{"compound": "mercury(II) metavanadate (HgV2O6)", "space_group": "C2/m, #12", "method": "r2SCAN+U", "shear modulus of elasticity [GPa]": 22, "Young's modulus (Y) [GPa]": 54}
{"compound": "Ba5 O12 Zr4", "space_group": "I4/mmm, #139", "method": "r²SCAN", "shear modulus of elasticity [GPa]": 73, "Young's modulus (Y) [GPa]": 182}